Simulation summary

cubic ZnNi4U (F-43m, #216), Lu-on-U substitution, 1-in-4 replacement | r2SCAN-L (remark: doubtful: it includes the strain energy of another functional's geometry) | substitution energy: -0.90 eV
orthorhombic GaIn8Ca2 (Cmmm, #65), Sn-on-In substitution (site 3 of 3), 1-in-24 replacement | hybrid DFT (HSE06) | substitution energy: 0.16 eV
HfZr2NbN4 (P2/m), Cl substituting for N (next to 2 Hf, 1 Nb and 3 Zr), 1 in 16 | hybrid DFT (HSE06) | substitution energy: 4.40 eV
In5P2Sb3 (Cm), Pb substituting for In (site 3 of 5), 1 in 15 | r2SCAN+rVV10 | substitution energy: 1.10 eV
tetragonal Al2Pt2CoCrTi2 (P-4m2, #115), Mn-on-Pt substitution (site 1 of 2), 1-in-8 replacement | DFT (PBEsol) (remark: doubtful) | substitution energy: 1.13 eV
orthorhombic ordered K0.5Li0.5CuBr2 (I222, #23), Na-on-Li substitution, 1-in-4 replacement | DFT (r2SCAN) | substitution energy: 0.11 eV
monoclinic HgAg2GeSSe3 (Cm, #8), Bi-on-Ge substitution, 1-in-4 replacement | r2SCAN+rVV10+SOC (remark: doubtful: it includes the strain energy of another functional's geometry) | substitution energy: 1.32 eV
AlBiS2 (C2/m), Sn substituting for Al, 1 in 8 | hybrid DFT (HSE06) (remark: doubtful) | substitution energy: 2.41 eV
rhombohedral Ag3NO3Se (R3c, #161), Pt-on-Ag substitution, 1-in-12 replacement | r2SCAN+D3(BJ)-ATM+SOC (remark: doubtful: it includes the strain energy of another functional's geometry) | substitution energy: 1.53 eV
La2Y2Zr3O12 (R-3), Sc substituting for La, 1 in 4 | SCAN+rVV10 (remark: doubtful: it includes the strain energy of another functional's geometry) | substitution energy: 0.52 eV
rhombohedral Co8ZrSc3 (R3m, #160), Cd-on-Sc substitution (next to 12 Co, 1 Sc and 3 Zr), 1-in-9 replacement | r2SCAN+rVV10 (remark: doubtful: it includes the strain energy of another functional's geometry) | substitution energy: -3.71 eV
rhombohedral InZnPd4Sc2 (R-3m, #166), Mg-on-Sc substitution, 1-in-8 replacement | r2SCAN+SOC (remark: doubtful: it includes the strain energy of another functional's geometry) | substitution energy: 0.77 eV
monoclinic SnGe11 (Pm, #6), Sb-on-Ge substitution (site 1 of 11), 1-in-44 replacement | hybrid DFT (HSE06) (remark: doubtful: it includes the strain energy of another functional's geometry) | substitution energy: 0.73 eV
monoclinic In2PdSc (C2/m, #12), Sn-on-In substitution (12-fold site), 1-in-16 replacement | DFT (PBEsol) | substitution energy: -0.14 eV
NbCrN (P4/nmm), Hf substituting for Nb, 1 in 8 | DFT (r2SCAN) (remark: doubtful) | substitution energy: -1.09 eV
triclinic PoI4 (P-1, #2), Se-on-I substitution (2-fold site), 1-in-24 replacement | r2SCAN+D3(BJ) | substitution energy: 1.62 eV
tetragonal Al2ZnW (I-4m2, #119), Ta-on-W substitution, 1-in-9 replacement | vdW-DF3-opt1 | substitution energy: -0.27 eV
MnCo2Ge (Fm-3m), Al substituting for Ge, 1 in 8 | PET-OMat-S (machine-learned potential) | substitution energy: -0.62 eV
W3VS7Te (P3m1), Ga substituting for W (site 1 of 3), 1 in 12 | optPBE-vdW (remark: doubtful: it includes the strain energy of another functional's geometry) | substitution energy: 4.08 eV
MgCd5Te6 (P2), Bi substituting for Cd (site 3 of 3), 1 in 10 | MACE-MPA-0 (machine-learned potential) | substitution energy: 1.64 eV
trigonal ordered WVS3.5Se0.5 (P3m1, #156), As-on-S substitution (site 6 of 7), 1-in-21 replacement | MACE-MPA-0 (machine-learned potential) (remark: doubtful: it includes the strain energy of another functional's geometry) | substitution energy: 1.36 eV
hexagonal Ga2IrBa (P63/mmc, #194), Zn-on-Ga substitution, 1-in-16 replacement | DFT (r2SCAN) | substitution energy: 0.54 eV
rhombohedral ordered In0.75Ga0.25As0.25Sb0.75 (R3m, #160), Cd-on-In substitution (next to 3 As and 1 Sb), 1-in-12 replacement | vdW-DF3-opt2 | substitution energy: 0.34 eV
monoclinic ordered Si0.5Ge0.25Sn0.25 (P2/m, #10), In-on-Si substitution (next to 1 Ge and 3 Si), 1-in-16 replacement | r2SCAN+SOC | substitution energy: -0.28 eV
monoclinic Pd2Co2Ti3As4 (Pm, #6), Ir-on-Pd substitution (10-fold site), 1-in-6 replacement | DFT-LDA (remark: doubtful: it includes the strain energy of another functional's geometry) | substitution energy: 0.66 eV
monoclinic Ga6PAs5 (Pm, #6), Bi-on-As substitution (site 3 of 5), 1-in-10 replacement | GAM (remark: doubtful: it includes the strain energy of another functional's geometry) | substitution energy: 1.37 eV
monoclinic Pt3SrP (C2/m, #12), Al-on-Pt substitution (12-fold site), 1-in-18 replacement | SevenNet-0 (machine-learned potential) | substitution energy: -0.88 eV
monoclinic Mg5P8 (C2/m, #12), Na-on-Mg substitution (site 3 of 3), 1-in-20 replacement | MACE-MPA-0 (machine-learned potential) | substitution energy: 0.49 eV
rhombohedral CuK5Sb2 (R-3m, #166), Ag-on-Cu substitution, 1-in-4 replacement | DFT (PBEsol) | substitution energy: -0.33 eV
BaPd2Al (R-3m), Pb substituting for Al, 1 in 8 | DFT (r2SCAN) | substitution energy: 0.88 eV
hexagonal ordered GaTe0.5Se0.5 (P-6m2, #187), As-on-Te substitution, 1-in-8 replacement | r2SCAN+D3(BJ) (remark: doubtful) | substitution energy: 0.84 eV
A15 AuNb3, Lu-on-Nb substitution, 1-in-24 replacement | DFT (r2SCAN) | substitution energy: -0.12 eV